First-principles data

SrIr₂Sb₂ (P2₁/m) by r²SCAN → absorption cross section per unit volume of a small sphere in water from 400 to 700 nm 25 μm²/μm³, absorption cross section per unit volume of a small sphere in water from 700 to 1350 nm 5.9 μm²/μm³
CaNi₂Ga₂B (P4/mmm) by r²SCAN → imaginary part of the dielectric constant due to interband transitions at 3 eV 14, imaginary part of the dielectric constant due to interband transitions at 5 eV 8.7
FeRh3Ir12 (P4/mmm) by r²SCAN → 3d-projected local density of states at the Fermi level per eV per iron atom 0.53, 4d-projected local density of states at the Fermi level per eV per rhodium atom 0.88, 5d-projected local density of states at the Fermi level per eV per iridium atom 0.87
Pr4SmN5 (I4) by r2SCAN shifted to the HSE06 gap → n_o(589 nm) 2.89, refractive index n_c at 589 nm 3.19